Simulation summary

## CaGa4O7 (space group C2/c), +0.5% uniaxial strain along [010]
PBEsol results
mean electron mass: 0.35 electron masses

## Sn2ZrPbO6 (space group P4mm), at 5 GPa
LDA results
mean electron mass: 0.35 electron masses

## Mg3SSe2 (space group P3m1)
TPSS results
mean electron mass: 0.23 electron masses

## Na2AlBSe4 (space group I-4)
HSE06 results
mean electron mass: 0.23 electron masses

## C22H2F10O2S3 (space group P-1)
HISS results
remark: doubtful
mean electron mass: 8.90 electron masses

## Ca4Ti3O10 (space group I4/mmm)
mBEEF results
mean electron mass: 0.67 electron masses

## AlB6As7 (space group R3)
TASK results
mean electron mass: 0.30 electron masses

## Cs2ScI5 (space group P4/mmm), +0.75% uniaxial strain along [001]
optB86b-vdW results
remark: doubtful
mean electron mass: 3.08 electron masses

## Na2LiAg3C6 (space group R32)
LDA results
mean electron mass: 0.37 electron masses

## OsP4 (space group C2221)
BLYP results
mean electron mass: 0.35 electron masses

## Sn3PtS7Te (space group R3m), +1% uniaxial strain along [0001]
vdW-DF-C09 results
remark: doubtful
mean electron mass: 0.72 electron masses

## CdAg2C2O6 (space group P-3)
MGGAC results
mean electron mass: 0.54 electron masses